barium strontium calcium oxide BaSr2CaO4 (No. 123) by HSE06 hybrid DFT → crystal density 4.915 g/cm^3, average nearest-neighbor distance 2.600 Å, lattice constant a 5.200 Å, c 5.205 Å, mean Sr–neighbor distance (6 nearest neighbors) 2.601 Å, mean Ba–neighbor distance (6 nearest neighbors) 2.601 Å
Ag2N2C2SO (No. 6) by MS0 → harmonic mean of the directional hole effective masses 0.804 m_e
Fe2CoNi3 (Cmmm), (010) surface, 15.7 Å film by r2SCAN meta-GGA → calculated band gap 0.00 eV
V-Ir-Au compound V6IrAu (No. 200) by r2SCAN meta-GGA → mean density of states in a window of roughly ±0.4 eV centred on EF 1.016 states/eV per atom
H2HgNCl (No. 51) by DFT-LDA → calculated band gap 2.50 eV
magnesium mercury zinc sulfide Mg2HgZn5S8 (No. 156), neutral S vacancy defect (site 2 of 8), 64-atom supercell, elemental reference states by r2SCAN+D4 → energy of formation 2.59 eV
ScAlV2O8 (I-4m2) by r2SCAN meta-GGA (remark: doubtful: two programs disagree under PBEsol) → ΔH_mix relative to ScVO4 (I41/amd) and AlVO4 (I41/amd) 76.19 meV/atom
TiCl2, V substituting for Ti in a sheet, 1 in 12 by DFT (PBEsol) → E_vac − EF 3.44 eV
ditantalum nitride (No. 162), Bi-for-Ta substitution, substituted fraction x = 1/18 by optB86b-vdW (remark: doubtful: it includes the strain energy of another functional's geometry) → energy of substitution 5.08 eV
hafnium niobium telluride Hf2NbTe2 (No. 139), two-dimensional crystal, 2 ML by rev-vdW-DF2 (remark: doubtful) → mean density of states in a window of roughly ±0.2 eV centred on EF 0.521 states/eV per atom
Sc-Rh-Cu compound Sc4Rh3Cu (No. 123), (110)-oriented surface, t_film = 11.2 Å by SevenNet-l3i5 (machine-learned potential) → surface formation energy 1.11 J/m²
Al2Ga4P3As3 (No. 115), Se-for-P substitution (next to 4 Ga), 8.33% Se substitution by DFT-LDA → calculated largest energy gap near the Fermi level 0.994 eV, calculated energy gap between occupied and unoccupied states 0.000 eV
cesium tin zinc telluride Cs2SnZn2Te4 (No. 12), (010)-oriented surface, t_film = 6.7 Å by vdW-DF3-opt1 → ionization energy 3.18 eV
Y8Ge5Sn (I-4) by HSE06 hybrid DFT → heat of formation -1.00 eV/atom
SrCa3Cu4 (P3m1), Ta substituting for Ca (site 3 of 3), 1 in 12 by DFT (PBEsol) (remark: doubtful) → energy of substitution 2.80 eV
yttrium germanide Y5Ge3 (No. 69), Zn-for-Ge substitution (9-fold site), substituted fraction x = 1/12 by r2SCAN meta-GGA → energy of substitution 1.43 eV